{"compound": "Fm-3m LiBr(100)/C2/m Ga2O3(100) interface", "method": "r2SCAN+rVV10", "work of separation [J/m²]": 0.312, "shortest distance across [Å]": 2.06, "interface dipole [eV]": 0.0611}
{"compound": "Fm-3m NaH(100)/Fm-3m CaO(100) heterojunction", "method": "r2SCAN+rVV10 with HSE06 band edges", "valence offset (film less substrate) [eV]": 0.436, "conduction offset (film less substrate) [eV]": 0.0202}
{"compound": "F-43m InP(111)B/P6_3/mmc MoS2(0001) interface", "method": "r2SCAN+rVV10", "work of separation [J/m²]": 0.346, "shortest distance across [Å]": 2.61, "interface dipole [eV]": 0.279}
{"compound": "F-43m InP(110)/Fddd Ag2SeO4(011) heterojunction", "method": "r2SCAN+rVV10 with HSE06 band edges", "valence offset (film less substrate) [eV]": 1.43, "conduction offset (film less substrate) [eV]": 0.776}
{"compound": "K0.5Ag0.5NbO3/CaHf0.5Sn0.5O3 on NdScO3(001)", "method": "a dielectric-dependent hybrid+SOC", "hole barrier from the first layer into the second [eV]": 1.00, "computed first layer's gap [eV]": 2.70, "computed second layer's gap [eV]": 6.69}
{"compound": "Cr1 Ta1 V1", "space_group": "No. 63", "method": "PBEsol", "density [g/cm³]": 11.19, "energy above competing phases [meV/atom]": 30, "states at Fermi level [per eV per atom]": 0.64}
{"compound": "I41/amd Sn(101) on F-43m BeS(111)B, fit 2", "method": "r2SCAN+rVV10", "shortest distance across [Å]": 2.41, "interface dipole [eV]": -0.687}
{"compound": "Fm-3m KCl(100)/P4_2/ncm AuI(001) heterojunction", "method": "r2SCAN+rVV10 with HSE06 band edges", "valence offset (film less substrate) [eV]": -2.09, "conduction offset (film less substrate) [eV]": 2.40}
{"compound": "P2/c InNbO4(010)/I-42d CuBS2(101) heterojunction", "method": "r2SCAN+rVV10 with HSE06 band edges", "valence offset (film less substrate) [eV]": -2.64, "conduction offset (film less substrate) [eV]": -0.506}
{"compound": "P6_3/mmc BN(0001)/P-4m2 HgCdTe2(100) [zincblende (110)] heterojunction, lattice match 4", "method": "r2SCAN+rVV10 with HSE06 band edges", "valence offset (film less substrate) [eV]": -1.44, "conduction offset (film less substrate) [eV]": 3.65}
{"compound": "P-3m1 SiTe2(10-10)/P6_3mc AlN(10-10) interface", "method": "r2SCAN+rVV10", "shortest distance across [Å]": 1.74, "interface dipole [eV]": 0.393}
{"compound": "F-43m GaAs(110) on Pnma YScO3(001)", "method": "r2SCAN+rVV10 with HSE06 band edges", "valence offset (film less substrate) [eV]": 2.65, "conduction offset (film less substrate) [eV]": -2.34}